{"compound": "C4H12GaNO", "space_group": "P21/c", "method": "r2SCAN+rVV10 shifted to the HSE06 gap", "direct absorption edge (α = 1 μm⁻¹) [eV]": 6.22, "calculated absorption onset relative to the band gap [eV]": 0.22, "direct absorption edge (α = 10 μm⁻¹) [eV]": 7.19, "absorption coefficient at 589 nm from direct transitions [per μm]": 0.00, "ideal solar cell efficiency for a 0.5 μm thick absorber with direct absorption only [%]": 0.0}
{"compound": "KTlTcF6", "space_group": "P-31c", "method": "r2SCAN shifted to the HSE06 gap", "direct absorption edge (α = 1 μm⁻¹) [eV]": 4.37, "calculated absorption onset relative to the band gap [eV]": 0.07, "direct absorption edge (α = 10 μm⁻¹) [eV]": 6.04, "absorption coefficient at 589 nm from direct transitions [per μm]": 0.00, "ideal solar cell efficiency for a 0.5 μm thick absorber with direct absorption only [%]": 0.0}
{"compound": "Zn2(SO3)(SO4)", "space_group": "P-1", "method": "r2SCAN shifted to the HSE06 gap", "direct absorption edge (α = 1 μm⁻¹) [eV]": 5.45, "calculated absorption onset relative to the band gap [eV]": 0.18, "direct absorption edge (α = 10 μm⁻¹) [eV]": 6.50, "absorption coefficient at 589 nm from direct transitions [per μm]": 0.00, "ideal solar cell efficiency for a 0.5 μm thick absorber with direct absorption only [%]": 0.0}
{"compound": "C13H12F2N2O4", "space_group": "Pc", "method": "r2SCAN+rVV10 shifted to the HSE06 gap", "direct absorption edge (α = 1 μm⁻¹) [eV]": 4.45, "calculated absorption onset relative to the band gap [eV]": 0.40, "direct absorption edge (α = 10 μm⁻¹) [eV]": 4.64, "absorption coefficient at 589 nm from direct transitions [per μm]": 0.00, "ideal solar cell efficiency for a 0.5 μm thick absorber with direct absorption only [%]": 0.0}